Simulation summary

DD-PBE0 on HSE06 geometries predicts that substitutional selenium complexed with substitutional tin in silicon (charge +1, spin 1/2, about C3v symmetry, nucleus: Si with 4 Si at 2.35 to 2.36 Å, 3.7 Å from the atom with the most spin, mean of 6 alike) (remark: probably depends on the cell's size; the isotropic part lacks core polarization) has an isotropic HFCC of ²⁹Si of -12.8 MHz and a b(²⁹Si) (A∥ = a + 2b) of -0.73 MHz.
r2SCAN on HSE06 geometries predicts that a gallium atom occupying a silicon lattice site complexed with an oxygen atom occupying a carbon lattice site in 4H-silicon carbide (P6_3mc, #186) (4H polytype, charge 0, spin 1/2, on the hexagonal site of Si and the quasi-cubic site of C, about C1 symmetry, nucleus: Si with 4 C at 1.84 to 1.89 Å, 3.15 Å from the atom with the most spin) (remark: the isotropic part lacks core polarization) has an isotropic HFCC of ²⁹Si of -78.8 MHz and a b(²⁹Si) (A∥ = a + 2b) of -1.58 MHz.